compound & space group & method & result \\
\hline
KMnAlO4 & P2/m & r2SCAN+U & m$_e$*[010] 1.1 m0; CB effective mass m$_e$* at 17° from the a* direction 5.3 m0; electron m* at 17° relative to the c axis 12 m0 \\
ScNi$_2$GeO$_6$ & P1, #1 & r2SCAN+U & electron m* at 6° relative to the c axis 1.5 m0; electron m* at 7° relative to the a axis 11 m0 \\
AgK$_4$F$_5$ & I4/m, #87 & DFT-r2SCAN & effective mass of conduction electrons within the a–b plane 0.67 m0; electron mass parallel to the c-axis 0.62 m0 \\
C₁₂H₁₄AgN₇O₃ & C2/c & r2SCAN+rVV10 & electron m* at 8° relative to the a axis 12 m0; effective mass of electrons at an angle of 8° to the normal of the ab plane 16 m0; m$_e$*[010] 37 m0 \\